First-principles data

According to TPSS, molybdenum phosphide in #225 (remark: doubtful: it includes the strain energy of another functional's geometry) has an E − E(WC-type) of 700.7 meV per atom.
According to DFT-r2SCAN, zinc blende niobium nitride (remark: doubtful: it includes the strain energy of another functional's geometry) has an E − E(WC-type) of 473.2 meV per atom.